{"formula": "CaYPS", "sg": "No. 160", "xc": "MACE-MPA-0 (machine-learned potential)", "G_VRH [GPa]": 45.24, "VRH Young's modulus [GPa]": 110.6, "elastic constant C11 [GPa]": 126.3, "elastic constant C12 [GPa]": 32.97, "elastic constant C13 [GPa]": 41.55, "elastic constant C33 [GPa]": 112.5}
{"formula": "MoRuGe", "sg": "P-6m2", "xc": "PBEsol+DMFT", "largest long-lived d-shell local moment in the paramagnetic state [μB]": 0.100, "largest instantaneous d-shell moment m_inst [μB]": 1.783, "quasiparticle mass renormalization": 1.134}
{"formula": "WP2", "sg": "No. 12", "case": "substitutional Ir impurity at the W site, 1-in-12 replacement", "xc": "r²SCAN+SOC", "substitution energy E_sub [eV]": 0.72}
{"formula": "ThAsS", "sg": "No. 129", "case": "(101) surface, 14.3 Å slab", "xc": "PBEsol", "surface energy γ [J m⁻²]": 0.99}